DFT results

hexagonal NbS (niobium monosulfide) (P-6m2, no. 187), +1% biaxial strain in the (10-10) plane
functional: PET-MAD-S 1.6 (machine-learned potential)
E_strained − E_unstrained: 2.843 meV/atom
average in-plane stress (tensile positive): 2.811 GPa

monoclinic GaIrCa2O6 (C2/m, no. 12), -0.75% biaxial strain in the (010) plane
functional: DFT-r2SCAN
density of states within about 0.2 eV of the Fermi energy: 0.368 states/eV per atom
spin polarization ratio near the Fermi energy: -98.55 %
highest spin magnetic moment among all atomic sites: 1.116 μB
E_strained − E_unstrained: 1.395 meV/atom
average in-plane stress (tensile positive): -2.557 GPa

orthorhombic Ni4CoPt (Pmmm, no. 47), on the lattice of MnCoNi4
functional: DFT-PBEsol
average nearest-neighbor distance ⟨d_NN⟩: 2.362 Å
mean Pt-site bond distance (CN = 12): 2.511 Å

tetragonal MoLi2NaO4 (P-42c, no. 112)
functional: DFT-r2SCAN
volume per atom: 12.4 Å³ per atom

tetragonal BiTl (I4/m, no. 87)
functional: DFT-PBEsol
density of states within about 0.2 eV of the Fermi energy: 0.546 states/eV per atom

monoclinic ordered CsI1.5Br0.5 (C2/m, no. 12)
functional: TASK
remark: doubtful
hole effective mass m_h* harmonically averaged over directions: 2.321 mₑ

tetragonal Ru2NdAsP (I4mm, no. 107)
functional: DFT-PBEsol
remark: doubtful: the cell isn't fully relaxed
lowest optical phonon frequency at Γ (imaginary shown as negative): 99.14 1/cm

hexagonal Fe6BSi2 (P-62m, no. 189), +3% biaxial strain in the (0001) plane
functional: DFT-HSE06
density of states within about 0.2 eV of the Fermi energy: 0.353 states/eV per atom
spin polarization ratio near the Fermi energy: -34.59 %
highest spin magnetic moment among all atomic sites: 2.794 μB
E_strained − E_unstrained: 19.61 meV/atom
average in-plane stress (tensile positive): 8.606 GPa

orthorhombic FeCaOTe (Cmcm, no. 63)
functional: DFT-r2SCAN
net magnetic moment μ: 0.00 μB/atom

Ti2Co3Al (P4/mmm), -0.75% biaxial strain in the (001) plane
functional: DFT-PBEsol
relative change in the (001) interplanar spacing: 0.707 %

rhombohedral MoV2TiO6 (R3, no. 146)
functional: vdW-DF2
remark: doubtful: it includes the strain energy of another functional's geometry
formation energy from the elements: -2.61 eV per atom

Os5Sn2Si (I4/mmm)
functional: PET-OMat-S (machine-learned potential)
frequency of the highest optical mode at Γ in the computed cell: 295.4 1/cm

monoclinic TlAsP2Se6 (P21, no. 4), on the lattice of TlAsP2S6
functional: MN15
calculated E_gap: 2.76 eV

monoclinic Ni2VTe6 (C2/m, no. 12), at 1.5 GPa
functional: r2SCAN+D3(BJ)
volume per atom: 24.1 Å³ per atom

montroydite (mercuric oxide) (Pnma, no. 62)
functional: HSE06+D3(BJ)
calculated E_gap: 2.15 eV
experiment: band gap = 2.21 eV (300 K)

orthorhombic ReCoS4 (Cmmm, no. 65)
functional: DFT-PBEsol
calculated E_gap: 0.00 eV

tetragonal ordered RbO4I0.5Br0.5 (I-4m2, no. 119)
functional: MACE-MPA-0+D3(BJ) (machine-learned potential)
lowest optical phonon frequency at Γ (imaginary shown as negative): -55.75 1/cm

Cu2CdSnS2Se2 (C2)
functional: DFT-HSE06
ΔE vs. Fmm2 order: 0.966 meV/atom

cubic Li4HF3 (Pm-3m, no. 221), -0.75% uniaxial strain along [111]
functional: HLE17
remark: doubtful: the differences between the cells may be largely numerical noise or rounding
m_e*: 1.10 mₑ

trigonal MnScCsCl6 (P312, no. 149), on the lattice of CsScMnBr6
functional: MS1
highest spin magnetic moment among all atomic sites: 4.594 μB

C14 Cr2Ti (P63/mmc, no. 194), at 6 GPa
functional: DFT-r2SCAN
density of states within about 0.4 eV of the Fermi energy: 0.653 states/eV per atom

hexagonal dinickel silicide
functional: DFT-PBEsol
density of states within about 0.2 eV of the Fermi energy: 0.557 states/eV per atom

tetragonal Fe2YC2 (I4/mmm, no. 139)
functional: DFT-r2SCAN
C33: 239.9 GPa
C44: 63.68 GPa
ν (Hill average): 0.274
v_L (polycrystal): 6.744 km/s
aggregate shear-wave velocity V_S: 3.763 km/s
Θ_D (elastic): 557.3 K

Zn2SiO4 (I-42d), -1% uniaxial strain along [001]
functional: TPSS
m_e*: 0.33 mₑ